Calculated properties

RbSnP2S7 [C2] by r2SCAN+rVV10 → electron occupation of the 3p subshell per sulfur atom 4.5, mean energy of the filled sulfur 3p states measured from the valence band edge -3.57 eV
Mn3Cr2Si3O12 [Ia-3d] by r2SCAN+U → electron occupation of the 2p subshell per oxygen atom 5.2, mean energy of the filled oxygen 2p states measured from the valence band edge -4.18 eV